Calculated properties

Compound & Space group & Case & Theory & Remark & Result \\
\hline
G-lanthanum disilicate & P2$_{1}$/c & - & r2SCAN meta-GGA & - & static dielectric constant 13.3 \\
AgAl$_{5}$Te$_{8}$ & P$\bar{4}$2m & T = 300 K & r2SCAN+rVV10 & - & median speed (heat carriers along the worst direction) 1.1 km/s; median lifetime (heat carriers along the worst direction) 65 ps \\
SrCa3Hf4O12 & Pm & electrons & HSE06 with spin–orbit coupling & - & highest power factor over relaxation time (300 K) 7.7 ×10¹⁰ W/(m K² s); highest power factor over relaxation time (600 K) 28 ×10¹⁰ W/(m K² s); highest power factor over relaxation time (900 K) 51 ×10¹⁰ W/(m K² s) \\
Mg3Se2S & Cc & - & r2SCAN+rVV10 and r2SCAN & - & elastic constant (C44) 15.8 GPa; elastic constant (C55) 15.7 GPa; elastic constant (C66) 21.6 GPa; elastic constant (C15) 8.4 GPa; elastic constant (C25) -8.2 GPa; elastic constant (C35) 0.0 GPa \\
Al$_{4}$SnS$_{7}$ & Pmn2$_{1}$ & T = 600 K & r2SCAN meta-GGA & - & cubic forces at classical thermal displacements percent of harmonic 24; four phonon percent of heat carrying phonons scattering 16; tunnelling percent of conductivity 14 \\
CrGeTe3 & R-3 & at 600 K & r2SCAN+rVV10 & - & frequency below which heat is carried in 100 nm grains (50%) 42 cm-1; frequency below which heat is carried in 100 nm grains (90%) 75 cm-1 \\
HgInPSe & R3m & - & r2SCAN with spin–orbit coupling & The undoped crystal's own electrons and holes change the coefficient by 10 μV/K or more up to 10¹⁸ per cm³ at 300 K, up to 10¹⁹ at 600 K and up to 10¹⁹ at 900 K, and the second set's often at heavier doping and lower temperature too. Those values, of which some even have their sign reversed, hang on the gap, and on giving electrons and holes the same relaxation time. r2SCAN usually makes a gap too narrow. HSE06 gives these bands a gap of 0.55 eV & undoped carriers of each sign (300 K) 3e+16 per cm³; undoped carriers of each sign (600 K) 7e+17 per cm³; undoped carriers of each sign (900 K) 2.9e+18 per cm³ \\
TaRhGe & Pnma & negative charge carriers (e⁻) & r2SCAN with spin–orbit coupling & The undoped crystal's own electrons and holes change the coefficient by 10 μV/K or more up to 10²⁰ per cm³ at 300 K, up to 10²¹ at 600 K and up to 10²¹ at 900 K, and the second set's often at heavier doping and lower temperature too. Those values, of which some even have their sign reversed, hang on the overlap, and on giving electrons and holes the same relaxation time. HSE06 gives these bands no gap & Seebeck coefficient at 300 K (doping 1e+18 per cm³) 19 μV/K; Seebeck coefficient at 300 K (doping 1e+19 per cm³) 18 μV/K; Seebeck coefficient at 300 K (doping 1e+20 per cm³) 15 μV/K; Seebeck coefficient at 300 K (doping 1e+21 per cm³) -22 μV/K \\